DFT results

- tetragonal K2AgBr7 in I4/mmm, tetragonal: r²SCAN computed Eg 0.62 eV
- tetragonal Fe2PtNiN in P4/mmm, tetragonal, pressurized to 10 GPa: GGA-PBEsol density of states N(E) averaged over approximately EF ± 0.2 eV 0.838 states/eV per atom, degree of spin polarisation around EF -58.41 %, max. atomic spin moment ms 2.478 μ_B, E_MCA (positive: easy axis, negative: easy plane) 0.321 meV/atom, magnetocrystalline anisotropy energy density (positive for an easy axis) 4.903 MJ/m³, element-resolved orbital moment for the most magnetic element 0.030 μ_B
- tetragonal Hf4NbC5 in I4/m, tetragonal: SevenNet-l3i5 (machine-learned potential) bulk modulus B0 254 GPa
- tetragonal Pt8Ag in I4/mmm, tetragonal: GGA-PBEsol heat of formation 0.02 eV/atom
- triclinic C17H10N5O8S4 in P-1, triclinic: rMS-RPBEl (remark: doubtful: it includes the strain energy of another functional's geometry) heat of formation -0.04 eV/atom
- monoclinic TaSn2PtS8 in P2/m, monoclinic, +1% biaxial strain parallel to (001): SCAN+rVV10 (remark: doubtful: the average over energy may be far from the value at the Fermi level itself, and can even change the other way) density of states N(E) averaged over approximately EF ± 0.4 eV 0.233 states/eV per atom
- orthorhombic V2Cr2Al5 in Immm, orthorhombic: rVV10 magnetic moment 0.20 μB/atom
- C3H12AlN in R3m: RS-DDH computed Eg 8.66 eV
- half-Heusler TiPtGe, -1.2% biaxial strain parallel to (110): GGA-PBEsol directional harmonic mean hole mass ⟨1/mh*⟩⁻¹ 0.667 m_0, strain-induced change in total energy 4.912 meV/atom, avg. in-plane stress (+ = tension) -3.600 GPa
- CsTmO2 in R-3m, on the lattice of RbTmO2: GGA-PBEsol nearest-neighbor distance averaged over all atoms 2.413 Å, Cs-site bond length averaged over the 6 nearest neighbours 2.907 Å
- tetragonal MnRu4Ge3 in I4/mmm, tetragonal: GGA-PBEsol isotropic aggregate VS 2.995 km s⁻¹, Debye characteristic temperature from elastic data 422.0 K
- orthorhombic CdCuMg2O4 in Pmm2, orthorhombic: rev-vdW-DF2 R(589 nm) 19.05 %, RI at 589 nm 2.464, absorption index k at 589 nm 0.419, RI at 193 nm 1.491, absorption index k at 193 nm 0.950
- tetragonal IrRh2Pt12 in I4/m, tetragonal: vdW-DF3-opt2 V/N 15.0 A^3/atom
- rhombohedral SrCaNI in R-3m, rhombohedral: BEEF-vdW V/N 25.8 A^3/atom
- CdZn4S3Te2 in Imm2: TPSSh computed minimum vertical band gap 1.556 eV
- MgCd5ZnTe7 in R3m, +2% uniaxial strain along [11-20]: r²SCAN average transverse strain -0.666 %